Simulation summary

| Formula | Space group | Functional | Remark | Highest zone-center phonon [cm-1] |
|---|---|---|---|---|
| Y2InN | Cmcm | PET-MAD-S 1.6 (machine-learned potential) | without LO-TO splitting | 366 |
| Pt4Ag5 | #139 | PET-OMAD-S (machine-learned potential) | without LO-TO splitting | 173 |
| BaCuTeO6 | #149 | SevenNet-0 (machine-learned potential) | without LO-TO splitting | 622 |
| Hf3RhCo2Al3 | #189 | SevenNet-0 (machine-learned potential) | without LO-TO splitting | 306 |
| Al6P5Sb | C2 | MACE-MPA-0+D3(BJ) (machine-learned potential) | without LO-TO splitting | 434 |
| Fe2Hf3Si4 | #12 | MACE-MPA-0 (machine-learned potential) | without LO-TO splitting | 422 |
| BaAgBiSe3 | #11 | DFT (PBEsol) | without LO-TO splitting | 159 |
| CsAlTe2 | #140 | PET-MAD-S 1.6 (machine-learned potential) | without LO-TO splitting | 347 |